Within r²SCAN, Ti3GeCN [P-3m1] is found to have an E_form of -1.22 eV per atom.
KSeH [P21/m] was studied in HSE, where its calculated electronic band gap equals 3.80 eV.
Within r²SCAN, Sn2GaBa2 [C2/m] (remark: metallic, and in good metals electrons carry most of the heat) is found to have a B/G ratio of 1.60, a longitudinal speed of sound of 3.18 km/s, a transverse sound velocity of 1.86 km/s, a mean sound velocity v_m of 2.06 km/s, a Debye temp. of 189 K and a minimum lattice thermal conductivity κ_min of 0.37 W m⁻¹ K⁻¹.
Within r²SCAN, Pd12Y3Ca [P4/mmm] is found to have a Ca-3d N(E_F) per eV per Ca atom of 0.27, an Y-4d N(E_F) per eV per Y atom of 0.37 and a Pd-4d N(E_F) per eV per Pd atom of 0.36.
ScCuZn [Amm2] was studied in r²SCAN, where its unscreened free-carrier plasma energy ħω_p equals 3.48 eV, its lowest unscreened intraband plasma energy over electric-field directions equals 2.44 eV, its energy of the lowest plasmon mode equals 13.03 eV, its plasmonic FOM (−Re ε/Im ε) at 633 nm equals 0.56, its solar absorptivity of the opaque material equals 37 % and its visible light transmittance of a 10 nm film equals 34 %.
Within r²SCAN, InCa2 [P63/mmc] is found to have a ρλ product along the least favorable axis of 27.4 ×10⁻¹⁶ Ω m².
Within r²SCAN, UPS [P4/nmm] is found to have an occupied S 3p band center relative to the Fermi level of -3.99 eV.
Within r2SCAN+U, Cr2CaBa2F14 [P2/c] is found to have an EFG tensor eigenvalue V_zz for Ba of -10.9 ×10²¹ V/m², a Ba quadrupolar asymmetry parameter η_Q of 0.45, a Ba quadrupolar coupling magnitude of 62.1 MHz, a highest nuclear quadrupole resonance frequency of barium of 32.1 MHz, an EFG tensor eigenvalue V_zz for Ca of 4.70 ×10²¹ V/m² and a Ca quadrupolar asymmetry parameter η_Q of 0.72.